DFT results

PET-OMAD-S (machine-learned potential) gives Rb2IF (P4/mmm) (remark: doubtful: the cell and its end members may not have kept one structure) an alloy formation enthalpy from the Fm-3m parent compounds RbI and RbF of 239.1 meV per atom.